Computed values

Compound; Symmetry; Case; Theory; Atomic volume [A^3/atom]
LaCo2SiGe; I4mm, no. 107; -; r²SCAN; 17
Pb4GeTe5; I4/mmm, no. 139; -; GGA-PBEsol; 32
Mg6BeSe3Te4; R3m, no. 160; -; PET-MAD-S 1.6 (machine-learned potential); 29
B4N2PAs; R3m, no. 160; +1.6% uniaxial strain along [11-20]; HSE; 9
HfTiAuCu; P4mm, no. 99; -; DFT-LDA; 16
ZrTiAg; P4/mmm, no. 123; -; r2SCAN-L; 19
Ca2MgN2; C2/m, no. 12; -1% biaxial strain in the (001) plane; r²SCAN; 17
LaZnSi; I4_1md, no. 109; -; r²SCAN; 22
RbSbF6; Fm-3m; -; HSE; 26
Ta2W3; R-3m, no. 166; -; PET-OMAD-S (machine-learned potential); 16
NbPd4; I4/m, no. 87; -1% biaxial strain in the (001) plane; AM05; 15
Cd2B; P-3m1; -; PET-OMat-S (machine-learned potential); 17